Calculated properties

CuGaI$_{3}$Br (space group Cm, #8)
functional: PET-OMAD-S (machine-learned potential)
remark: doubtful: it includes the strain energy of another functional's geometry
excess enthalpy over a mechanical mixture of C2/m CuGaBr$_{4}$ and C2/m CuGaI$_{4}$: 2.340 meV atom⁻¹